Compound & Symmetry & Method & Result \\
\hline
Co2Ga2V3 & No. 166 & r2SCAN & occupation n_3d per V atom 4.0; normalized first moment of the occupied V 3d projected density of states about EF -1.61 eV; occupation n_3d per Co atom 7.9; normalized first moment of the occupied Co 3d projected density of states about EF -2.18 eV; occupation n_4s per Ga atom 1.2; normalized first moment of the occupied Ga 4s projected density of states about EF -7.54 eV \\
Bi2GeTe4 & No. 166 & r2SCAN+rVV10 & occupation n_5s per Te atom 1.8; band center ε_5s − E_VBM of occupied Te states -10.92 eV; occupation n_5p per Te atom 4.3; band center ε_5p − E_VBM of occupied Te states -2.42 eV \\
LiNZn & No. 216 & r2SCAN & occupation n_3d per Zn atom 10; band center ε_3d − E_VBM of occupied Zn states -6.34 eV; occupation n_2p per N atom 4.9; band center ε_2p − E_VBM of occupied N states -2.84 eV \\
CKLiMnO7P & No. 4 & r2SCAN+U & occupation n_3p per P atom 1.0; band center ε_3p − E_VBM of occupied P states -5.30 eV; occupation n_2p per O atom 5.0; band center ε_2p − E_VBM of occupied O states -3.13 eV \\
HfSn4V6 & No. 166 & r2SCAN & occupation n_5d per Hf atom 3.2; normalized first moment of the occupied Hf 5d projected density of states about EF -2.44 eV; occupation n_3d per V atom 4.0; normalized first moment of the occupied V 3d projected density of states about EF -1.67 eV; occupation n_5s per Sn atom 1.3; normalized first moment of the occupied Sn 5s projected density of states about EF -8.35 eV \\
LaInO3 & Imma & r2SCAN & occupation n_5p per In atom 0.7; band center ε_5p − E_VBM of occupied In states -2.85 eV; occupation n_2p per O atom 4.9; band center ε_2p − E_VBM of occupied O states -1.70 eV \\
Ga2MnTi & No. 123 & r2SCAN & occupation n_4p per Ga atom 2.5; normalized first moment of the occupied Ga 4p projected density of states about EF -3.61 eV \\
KPRa & No. 62 & r2SCAN+rVV10 & occupation n_3p per K atom 6.0; band center ε_3p − E_VBM of occupied K states -14.63 eV; occupation n_3p per P atom 4.9; band center ε_3p − E_VBM of occupied P states -0.67 eV \\
N4Sb3Th4 & No. 38 & r2SCAN & occupation n_6d per Th atom 1.9; normalized first moment of the occupied Th 6d projected density of states about EF -3.09 eV; occupation n_5f per Th atom 0.6; normalized first moment of the occupied Th 5f projected density of states about EF -2.05 eV; occupation n_5s per Sb atom 1.7; normalized first moment of the occupied Sb 5s projected density of states about EF -8.98 eV \\
C14H8Cl2N2O2 & No. 14 & r2SCAN+rVV10 & occupation n_2p per C atom 2.6; band center ε_2p − E_VBM of occupied C states -5.17 eV; occupation n_1s per H atom 0.7; band center ε_1s − E_VBM of occupied H states -5.94 eV; occupation n_2p per O atom 4.5; band center ε_2p − E_VBM of occupied O states -4.48 eV \\
Cl6Cu2Fe & No. 46 & r2SCAN+U+rVV10 & occupation n_3d per Cu atom 9.6; band center ε_3d − E_VBM of occupied Cu states -2.46 eV; occupation n_3d per Fe atom 5.8; band center ε_3d − E_VBM of occupied Fe states -6.20 eV; occupation n_3p per Cl atom 5.5; band center ε_3p − E_VBM of occupied Cl states -2.60 eV \\
Ba2Bi5Pt & No. 107 & r2SCAN+rVV10 & occupation n_5p per Ba atom 6.0; normalized first moment of the occupied Ba 5p projected density of states about EF -13.83 eV; occupation n_5d per Pt atom 9.1; normalized first moment of the occupied Pt 5d projected density of states about EF -3.12 eV; occupation n_6s per Bi atom 1.9; normalized first moment of the occupied Bi 6s projected density of states about EF -10.81 eV \\